First-principles data

SrPtIn3 [Pnma] by DFT-r2SCAN → mean Bader effective charge Q_B of Sr 1.34 e, mean Bader effective charge Q_B of Pt -1.43 e, mean Bader effective charge Q_B of In 0.03 e
Ca2MnH6 [Fm-3m] by DFT-r2SCAN → mean Bader effective charge Q_B of Ca 1.48 e, mean Bader effective charge Q_B of Mn 0.57 e, mean Bader effective charge Q_B of H -0.59 e
Re6IrPd [P-6m2] by DFT-r2SCAN → mean Bader effective charge Q_B of Re 0.24 e, mean Bader effective charge Q_B of Ir -0.88 e, mean Bader effective charge Q_B of Pd -0.56 e
CoSe2 [P-3m1] by r2SCAN+rVV10 → mean Bader effective charge Q_B of Co 0.52 e, mean Bader effective charge Q_B of Se -0.26 e
Rh5Al [Cmmm] by DFT-r2SCAN → mean Bader effective charge Q_B of Rh -0.41 e, mean Bader effective charge Q_B of Al 2.05 e
Pd8AgSb2 [Immm] by DFT-r2SCAN → mean Bader effective charge Q_B of Pd -0.18 e, mean Bader effective charge Q_B of Ag 0.10 e, mean Bader effective charge Q_B of Sb 0.68 e
TlNdP4O12 [P2_1/c] by DFT-r2SCAN → mean Bader effective charge Q_B of Tl 0.86 e, mean Bader effective charge Q_B of Nd 2.41 e, mean Bader effective charge Q_B of P 3.87 e, mean Bader effective charge Q_B of O -1.56 e
V3Cr2Mn [P4/mmm] by DFT-r2SCAN → mean Bader effective charge Q_B of V 0.52 e, mean Bader effective charge Q_B of Cr -0.43 e, mean Bader effective charge Q_B of Mn -0.69 e
ordered Cs0.5Rb0.5FeBr4 [P-1] by r2SCAN+U+rVV10 → mean Bader effective charge Q_B of Cs 0.87 e, mean Bader effective charge Q_B of Rb 0.88 e, mean Bader effective charge Q_B of Fe 1.43 e, mean Bader effective charge Q_B of Br -0.58 e
CaAu2Zn [Pnma] by DFT-r2SCAN → mean Bader effective charge Q_B of Ca 1.45 e, mean Bader effective charge Q_B of Au -0.88 e, mean Bader effective charge Q_B of Zn 0.30 e
ordered Ba0.5Sr1.5Zn [P4mm] by DFT-r2SCAN → mean Bader effective charge Q_B of Ba 0.79 e, mean Bader effective charge Q_B of Sr 0.94 e, mean Bader effective charge Q_B of Zn -1.81 e
La4PtPTe2 [P2/m] by r2SCAN+rVV10 → mean Bader effective charge Q_B of La 1.59 e, mean Bader effective charge Q_B of Pt -1.89 e, mean Bader effective charge Q_B of P -1.83 e, mean Bader effective charge Q_B of Te -1.32 e